Q: What does HSE06 on r2SCAN geometries give for an O atom (bonded to 2 Ga and 1 Zn; 3.16 Å from the defect) at an O vacancy holding two H (charge +2; as one H on metal and a hydroxyl; the missing O was bonded to 2 In and 2 Zn; nearest metals In at 1.9 Å, In at 2.1 Å, Zn at 2.4 Å, Zn at 3.1 Å and Ga at 3.6 Å) in a-InGaZnO4 at a low density of 5.53 g/cm³ (remark: such values missed their lab check; a learned potential made the glass)?
A: The electric quadrupole coupling constant C_Q of the O-17 nucleus is 5.16 MHz.